{"formula": "(-111)-oriented β-ZrF4 surface", "case": "reaction Zr(NMe2)2* + F* + HNMe2(g) → Zr(NMe2)3* + HF(g) at a top Zr atom (originally bonded to 6 F), cell area 1.80 nm²", "xc": "ωB97M-V//r²SCAN+rVV10", "remark": "not checked against measurements; a state may be metastable", "ΔE of ligand uptake [eV]": 1.51}
{"formula": "reaction NiCp(NO)* → Ni(Cp)* + NO* on Si-terminated NiSi2(111) precovered with 2.6 N(CH3)2 per nm²", "case": "A = 1.15 nm²", "xc": "harmonic transition-state theory on rev-vdW-DF2", "remark": "this method missed its lab check on clean surfaces' barriers; may be too fast, as any rise to the separated fragments isn't counted", "log10 of the rate constant of the forward reaction in s⁻¹ at 200 °C": 8.2, "log10 of the rate constant of the forward reaction in s⁻¹ at 300 °C": 9.0, "log10 of the rate constant of the forward reaction in s⁻¹ at 400 °C": 9.5, "log₁₀ of the reaction probability per gas-surface collision at 300 °C, without blocking by the layer": 0.0}
{"formula": "the aqueous cleavage of the Si-Si bond of SiH2-Si on an edge of a ten-atom cage cut from silicon and capped with H, as on a (100) face (a cluster model of silicon) by water (helped by H3PO4)", "case": "3 further explicit waters, etchant at 1 mol/L, direct path with no adduct", "xc": "PBE0-D3(BJ)/SMD//B3LYP-D4", "remark": "this method missed its lab check", "ΔG(separated reactants → reactant complex) at 25 °C [kJ mol⁻¹]": 33.1, "relative Gibbs energy of transition state 1 with respect to the separated reactants, Si-O bond forming, Si-Si bond breaking and 2 H transfers, at 25 °C [kJ mol⁻¹]": 125.0, "G_rel of the intermediate after bond scission and attachment of a new group to the center (25 °C, reference: separated reactants) [kJ mol⁻¹]": 112.1, "ΔG(TS2, 2 H transfers) vs. separated reactants at 25 °C [kJ mol⁻¹]": 119.6, "Gibbs free energy of the product complex relative to the separated reactants at 25 °C [kJ mol⁻¹]": -1.3}
{"formula": "amorphous Si46N32C26H28 (SiCN:H, [H] = 21 at.%)", "case": "reaction Si-H + HCl → Si-Cl + H2 of one molecule with one Si-H bond, attack at Si with 1 H, 1 N and 2 C nearest neighbors, breaking a typical 1.49 Å bond to H, itself attached to 1 Si", "xc": "transition-state theory on r²SCAN+rVV10", "remark": "not checked against measurements; the glass is a bond-switching model; other bonds change too; this glass's gap and easiest reactions may be those of defects; no tunnelling or back reaction", "base-10 logarithm of the unimolecular rate constant in s⁻¹ for reaction of the pre-reactive complex at 400 °C": 8.8, "lg r at 400 °C (reaction frequency r per bond in s⁻¹, gas uptake equilibrated at 1 bar)": -4.5, "base-10 logarithm of the unimolecular rate constant in s⁻¹ for reaction of the pre-reactive complex at 900 °C": 10.4, "lg r at 900 °C (reaction frequency r per bond in s⁻¹, gas uptake equilibrated at 1 bar)": -0.2}